## aluminium nitride (AlN), O<sub>N</sub>–V<sub>N</sub>, energetically preferred configuration in each charge state
HSE06 results
remark: its two charges lie on unlike sites or axes; not checked against measurements
transition level above the valence band top at a hydrostatic volume change of -1.5% (0/-1): 4.772 eV
transition level above the valence band top at a hydrostatic volume change of +1.5% (0/-1): 4.689 eV
transition level above the valence band top at -2% biaxial strain in the (001) plane (0/-1): 4.850 eV
transition level above the valence band top at -1% strain under uniaxial stress along [100] in the most favourable orientation (0/-1): 4.789 eV
transition level above the valence band top at +1% strain under uniaxial stress along [100] in the most favourable orientation (0/-1): 4.730 eV

## reaction N(CH3)2* + HI* → HN(CH3)2* + I* on W(110)
harmonic transition-state theory on optB88-vdW//rev-vdW-DF2 results
remark: the same calculation in rev-vdW-DF2 missed its lab check on barriers
log10 of the forward rate constant in s⁻¹ (200 °C, per site at unit coverages): 8.7
log10 of the forward rate constant in s⁻¹ (300 °C, per site at unit coverages): 9.5
log10 of the forward rate constant in s⁻¹ (400 °C, per site at unit coverages): 10.1
log10 of the backward rate constant in s⁻¹ (300 °C, per site at unit coverages): -3.4

## amorphous indium-gallium oxide (1:1 In:Ga), Ga atom (with a share of the trapped electrons; neighbours O at 1.86, 1.88 and 1.97 Å; nearest metal Ga at 2.58 Å; 1.53 Å from the defect) at an O vacancy (charge 0; the missing O was bonded to 1 In and 2 Ga; nearest metals Ga at 1.5 Å, Ga at 1.6 Å, In at 2.3 Å, In at 3.5 Å and Ga at 3.6 Å)
HSE06 on r²SCAN geometries results
remark: such values missed their lab check; a learned potential made the glass; includes a lasting rearrangement of the glass
quadrupole coupling C_Q of ⁷¹Ga: 24.8 MHz
field-gradient asymmetry η: 0.41

## amorphous Si3N4 with 4.3 NH2 and 4.3 NH per nm², reaction N-H* + HfCp2Cl2 → N-Hf(C5H5)2Cl* + HCl (HfCp2Cl2 = dichlorobis(cyclopentadienyl)hafnium) at a full inhibitor layer of acetic acid (bound by AcOH + NH2* → C2H3O2* + NH3; 4.3 per nm²), 1.16 nm² cell, gas at 10 Pa
transition-state theory on HSE06-D3(BJ)//r²SCAN+rVV10 results
remark: not checked against measurements; a higher saddle may lie on the way; a spectator ligand has slipped on or left its metal; its edge-sharing tetrahedra may be unusually reactive; one patch of a glass that a learned potential made; the slab has a lower form; with estimated vibrations
log10 of the rate constant of the reaction from the adsorbed state in s⁻¹ (250 °C): -24.7

## free-standing rutile (P42/mnm) TiO<sub>2</sub>(110) slab with 4 cation layers, cell: 2×1, cell area: 38 Å², H<sub>2</sub>O uptake: 4 per face per cell
r²SCAN on r²SCAN+rVV10 geometries results
remark: the same calculation in r2SCAN+rVV10 missed its lab check
surface energy (mean of both faces, relative to the crystal and free H2O at 0 K): -0.7 J/m2
energy change from the bare film (per H2O taken up, negative if favorable): -0.777 eV

## InGaZnO<sub>4</sub> quenched into the amorphous state at 3 K ps⁻¹, O atom (bonded to 2 In and 2 Zn; 3.13 Å from the defect) at an O vacancy holding one H (charge -1; as H on metal; the missing O was bonded to 2 In, 1 Ga and 1 Zn; nearest metals Zn at 1.7 Å, Ga at 1.7 Å, In at 2.0 Å, In at 2.3 Å and Zn at 3.2 Å)
LAK on r²SCAN geometries results
remark: such values missed their lab check; a learned potential made the glass; it may ionize in a larger cell; metals trap two of the electrons, and in HSE06 such forms are almost never as stable as charge +1
quadrupole coupling C_Q of ¹⁷O: -2.33 MHz

## 5-layer stack of WSe2 in AbA BcB CbC AcA CaC stacking, registry given bottom first, anions in caps
r²SCAN+rVV10 results
remark: not checked against measurements
conduction band minimum relative to the vacuum above (at 0.53 of the way from Γ to K): -3.806 eV
share of the conduction band minimum on layer 1 from the bottom: 6 %
share of the conduction band minimum on layer 2 from the bottom: 17 %
share of the conduction band minimum on layer 3 from the bottom: 27 %
share of the conduction band minimum on layer 4 from the bottom: 33 %
share of the conduction band minimum on layer 5 from the bottom: 16 %

## Si0.5Ge0.5(100)-(2×1), with one H on each dimer atom, etch step Cl2(g) → Cl (on a further Si) + Cl (on a further Si), with the surface's Ge-Si and Ge-Si parted (the first reaction of Cl2 near the Ge-Ge back bond of (*Ge)2(*SiH)GeH), 1.22 nm² cell
r²SCAN+rVV10 results
remark: one random arrangement of the alloy
Cl-Cl distance at the transition state (a bond that the reaction breaks): 2.78 Å
lower bound on the transition state's imaginary frequency: 56 cm-1

## cation-codoped polar orthorhombic HfO<sub>2</sub> containing Ga (12.5% of cation sites) and Ta (12.5% of cation sites), zero stress, single Hf<sub>24</sub>Ga<sub>4</sub>Ta<sub>4</sub>O<sub>64</sub> SQS, single domain, axis 1 ∥ long axis, axis 3 ∥ P (fluorite reference)
r²SCAN+rVV10 results
clamped-ion elastic constant C33: 466 GPa

## a-Al<sub>2</sub>O<sub>3</sub> (7.2 OH/nm²), surface O atom (bonded to H and 2 Al; donating an H bond to O; 2.5 Å below the adsorbate-free surface's top heavy atom) beside reacted PCl3 (split into Cl2P (on O) and HCl (with H from the slab, with no bond to the surface)), adsorbed at an areal density of 0.90/nm²
PBEsol ΔSCF on r²SCAN+rVV10 geometries results
remark: its lab check passed, but had no case like this; one small patch, and a learned potential made the glass; the surface is metastable, as it has a lower form; other products may be lower
core-level O 1s binding energy (from the vacuum level of the adsorbate-free surface, calibrated to one measured line): 537.75 eV
core-level O 1s binding-energy shift (relative to the substrate's own line): 1.71 eV

## Ti impurity in the Σ5 (001) twist GB of bcc Mo, solute coverage of one atom per 0.99 nm²
RPBE results
remark: only its sign in r2SCAN was checked against measurements
Rice-Wang change in the work of separation per solute atom (negative if embrittling) (solute at its most stable site on either fracture surface): -0.26 eV

## an isolated pair of neutral Mo atoms, lowest electronic state found, the interaction energy over the bare nuclei's repulsion
scalar-relativistic r²SCAN results
remark: not checked against measurements
screening function (0.3 Å apart): 0.124
screening function (0.35 Å apart): 0.0987
screening function (0.4 Å apart): 0.0800
screening function (0.45 Å apart): 0.0631
screening function (0.5 Å apart): 0.0505
screening function (0.6 Å apart): 0.0341

## aqueous cleavage of the Si-H bond of SiH-H on an edge of a ten-atom cage cut from silicon and capped with H, as on a (100) face (a cluster model of silicon) by HF2⁻, 3 additional explicit H₂O, etchant at 1 mol L⁻¹, associative reaction path
ωB97M-V/SMD//B3LYP-D4 results
remark: this method missed its lab check; a structure keeps a stray imaginary mode; the vibrations don't confirm a saddle; B3LYP-D4 and ωB97M-V disagree, so the saddle may be misplaced
Gibbs energy barrier at 25 °C (largest rise from the reactants or any minimum reached first): 96.2 kJ/mol
log10 of the Eyring rate per bond in s⁻¹ (25 °C, 1 mol/L of etchant): -4.1
log10 of the second-order Eyring rate constant per bond in L mol⁻¹ s⁻¹ (25 °C, dilute limit): -4.1

## gaseous SiI4, name: silicon tetraiodide
binary-encounter-Bethe (BEB) theory on Hartree-Fock orbitals with an ωB97M-V threshold results
remark: not checked against measurements
peak total electron-impact ionization cross section: 23.4 Å²
electron energy at the peak of the ionization cross section: 54 eV

## elemental silicon (Si), C<sub>Si</sub>–Pt<sub>Si</sub>, charge -1, spin 1/2, about Cs symmetry, nucleus: Si with 1 Pt at 2.34 Å and 3 Si at 2.36 to 2.41 Å, 2.34 Å from the atom with the most spin, mean of 2 alike
PBEsol on HSE06 geometries results
net spin on the atom (in its Voronoi cell): 0.034 electrons

## amorphous indium gallium zinc oxide with an atomic ratio of In:Ga:Zn = 1:3:2, In atom (with a share of the trapped electrons; neighbours O at 2.20, 2.27 and 2.35 Å; nearest metal Zn at 2.88 Å; 3.05 Å from the defect) at interstitial H (charge -1; as a hydroxyl; nearest metals Ga at 2.4 Å, Zn at 2.5 Å, In at 3.1 Å, Ga at 3.4 Å and Zn at 3.7 Å)
HSE06 on r²SCAN geometries results
remark: such values missed their lab check, which had only other elements; a learned potential made the glass; it may ionize in a larger cell; metals trap two of the electrons, and in HSE06 such forms are almost never as stable as charge +1
quadrupole coupling C_Q of ¹¹⁵In: 329 MHz
field-gradient asymmetry η: 0.53

## hydroxylated monoclinic HfO2(-111), with 2.3 terminal OH and 2.3 bridging OH per nm², reaction O-Hf(NMe2)3* + O → O-Hf(NMe2)2(NMeCH2)* + OH (hydrogen abstraction by a radical; following O-H* + Hf(NMe2)4 → O-Hf(NMe2)3* + HNMe2; the grafted Hf is bonded to two O of the surface), 1.31 nm² cell
r²SCAN+rVV10 results
zero-point correction to the reaction energy (from the separated reactants to the separated products): -0.14 eV

## gaseous bis(1-dimethylamino-2-methyl-2-propoxo)nickel (Ni(dmamp)2), C atom (bonded to 3 H and N; one of 4 alike), isolated-molecule calculation
PBEsol ΔSCF on r²SCAN+rVV10 geometries results
remark: its lab check passed, but lacked some of these elements
core-level C 1s binding energy (from the vacuum level, calibrated to one measured line): 290.99 eV
core-level C 1s binding-energy shift (relative to C bonded to 4 H in gaseous CH4): 0.15 eV

## *CH<sub>2</sub>CH → *CH<sub>2</sub> + *CH on the Si-terminated (111) facet of C54-TiSi<sub>2</sub>
optB88-vdW//rev-vdW-DF2 results
remark: the same calculation in rev-vdW-DF2 missed its lab check
activation barrier from the adsorbed reactant: 1.06 eV

## gas-phase reaction Zr(NMe2)3(NEt2) → Zr(NHEt)(NMe2)3 + C2H4
r²SCAN-D4//PBE0-D3(BJ) results
remark: not checked against measurements
reaction enthalpy at 298 K: 87.5 kJ/mol

## B_Ru defect 0.3 Å below the Ru(10-11) surface
rev-vdW-DF2 results
remark: this method missed its lab check on pure metals
substitution energy (B taken from gaseous BH3 minus 3/2 H2, Ru returned to solid Ru): -0.68 eV
segregation energy (from the like site 4.4 Å deep, negative if this site is favored): -1.55 eV

## gaseous PHBr, name: bromohydridophosphorus
B2GP-PLYP-D3(BJ)//ωB97X-D3(BJ) results
remark: not checked against measurements
vertical ionization energy: 8.99 eV
adiabatic ionization energy: 8.91 eV
vertical electron affinity: 1.33 eV
adiabatic electron affinity: 1.48 eV
anion vertical detachment energy: 1.56 eV

## initially clean Al(110) after adsorption of 26.7 O atoms per nm², reaction O(g) → O(surface), 0.90 nm² supercell
r²SCAN+rVV10 results
remark: this method missed its lab check; a rebuilt layer, which a real surface needn't reach
mean reaction energy (from zero up to this coverage): -8.00 eV

## hexagonal indium(III) arsenide (InAs) (#186), (11-20) PSF, 1/2[1-101] translation across the fault plane
PBEsol on r²SCAN geometries results
remark: not checked against measurements
fault energy: 312 mJ/m²